- conversion of cyclo[C(CH2CH3)(SiI)CHCHCHCH]* to cyclo[C(CH2CH3)(Si)CHCHCHCH]* + I* over IrSi(011) (Si-terminated, axes chosen so that b < a < c): harmonic transition-state theory on optB88-vdW//rev-vdW-DF2 (remark: the same calculation in rev-vdW-DF2 missed its lab check on barriers; the saddle has no imaginary mode on a rigid slab) log10 of the forward rate constant in s⁻¹ (200 °C) 10.8, log10 of the forward rate constant in s⁻¹ (300 °C) 11.1, log10 of the forward rate constant in s⁻¹ (400 °C) 11.3, log10 of the backward rate constant in s⁻¹ (300 °C, per site at unit coverages) 11.3
- reaction RhCl3* + Si* → RhCl2* + SiCl* on Si-terminated MnP-type RhSi(011) (axes b < a < c): harmonic transition-state theory on RPBE//rev-vdW-DF2 (remark: the saddle has no imaginary mode on a rigid slab; the barrier may be too low, as DFT didn't follow the whole path) log10 of the forward rate constant in s⁻¹ (200 °C, per site at unit coverages) 9.8, log10 of the forward rate constant in s⁻¹ (300 °C, per site at unit coverages) 10.3, log10 of the forward rate constant in s⁻¹ (400 °C, per site at unit coverages) 10.6, log10 of the backward rate constant in s⁻¹ (300 °C, per site at unit coverages) 5.3
- the reaction CN* → C* + N* on N/Ti-terminated TiN(100): harmonic transition-state theory on r2SCAN+rVV10//rev-vdW-DF2 (remark: the same calculation in rev-vdW-DF2 missed its lab check on barriers; a much lower path may exist) log10 of the forward rate constant in s⁻¹ (200 °C) -25.7, log10 of the forward rate constant in s⁻¹ (300 °C) -19.1, log10 of the forward rate constant in s⁻¹ (400 °C) -14.5, log10 of the backward rate constant in s⁻¹ (300 °C, per site at unit coverages) 6.2
- the reaction Pt(acac)* → Pt* + acac* on Si-terminated PtSi(011) (axes b < a < c), acac: acetylacetonate: harmonic transition-state theory on r2SCAN+rVV10//rev-vdW-DF2 (remark: the same calculation in rev-vdW-DF2 missed its lab check on barriers) log10 of the forward rate constant in s⁻¹ (200 °C) 6.8, log10 of the forward rate constant in s⁻¹ (300 °C) 7.9, log10 of the forward rate constant in s⁻¹ (400 °C) 8.7, log10 of the backward rate constant in s⁻¹ (300 °C, per site at unit coverages) 10.5